First-principles data

Formula & System & Theory & Remark & q_Bader of the reacting Si atom at the transition state [e] & q_Bader of the reacting N atom at the transition state [e] & q_Bader of the reacting Hf atom at the transition state [e] & q_Bader of the reacting Cl atom at the transition state [e] \\
\hline
amorphous SiO2 surface bearing 4.1 OH groups per nm² & reaction [C6H4N3]* + HfCl4 → Cl* + [C6H4N3]HfCl3 at a full inhibitor layer of benzotriazole (bound by benzotriazole + OH* → C6H4N3* + H2O; 2.1 per nm²), less one molecule per cell,, 1.45 nm² of surface per supercell & r²SCAN+rVV10 & an unconfirmed saddle; one patch of a glass that a learned potential made; the reference layer relaxed to a lower form; the slab has a lower form & 3.26 & -0.30 & 2.51 & -0.75 \\